1. Li$_{8}$Ga [I4/mmm]: r²SCAN density 1.25 g/cm³, energy above competing phases 17 meV/atom, cohesive energy 1.81 eV/atom, states at Fermi level 0.44 per eV per atom
2. GeAs2Se4 [R-3m]: HSE06+D3 net magnetic moment 0.00 μB/atom
3. PrNi$_{9}$Si$_{2}$ [I4$_{1}$/amd]: r²SCAN formation energy -0.43 eV/atom
4. TlAg$_{3}$Mg$_{8}$Ga$_{4}$Se$_{16}$ [Imm2]: HSEsol calculated band gap 1.48 eV
5. La2SnSb2Te3 [P4/nmm], (001) surface: r2SCAN+rVV10 work function 4.54 eV
6. Hf$_{3}$SnO$_{7}$ [P2$_{1}$/c], (100) surface: r²SCAN surface energy 0.11 J/m2
7. orthorhombic GeSe: G₀W₀@r2SCAN (with r2SCAN's spin-orbit coupling added) calculated least direct gap by G0W0 with spin-orbit coupling 1.54 eV, calculated excess of the least direct gap over the band gap by G0W0 with spin-orbit coupling 0.00 eV
8. Ag12Te [P4/nmm]: a learned potential, on slabs that it relaxed and DFT didn't mean surface energy of the equilibrium shape, from slabs that a learned potential relaxed and DFT didn't 0.90 J/m², share of the equilibrium shape on its main form of face, from slabs that a learned potential relaxed and DFT didn't 32 %, flatness of the equilibrium shape, from slabs that a learned potential relaxed and DFT didn't 1.58, elongation of the equilibrium shape, from slabs that a learned potential relaxed and DFT didn't 1, sphericity of the equilibrium shape, from slabs that a learned potential relaxed and DFT didn't 0.92
9. TiRhAs [Pnma]: r²SCAN formation energy -0.97 eV/atom
10. Hf$_{3}$SiO$_{8}$ [I$\bar{4}$2m]: r2SCAN+rVV10 formation energy -3.64 eV/atom
11. Ta5C4N [I4/m]: r²SCAN bulk modulus 331 GPa
12. PdPb$_{2}$ [I4/mcm]: r²SCAN formation energy -0.22 eV/atom
13. Nb$_{2}$PtC [P6$_{3}$/mmc]: r²SCAN shear modulus 71 GPa, Young's modulus 194 GPa
14. Cu16Mg8GeSi8Se23S8 [Cm]: r2SCANh formation energy -0.69 eV/atom
15. Ac3BiSe3 [R3c], neutral Se vacancy: r²SCAN change of the net moment by a vacancy 0.00 μB
16. Ag8C31N24S [P1]: r2SCAN+D4 formation energy 0.52 eV/atom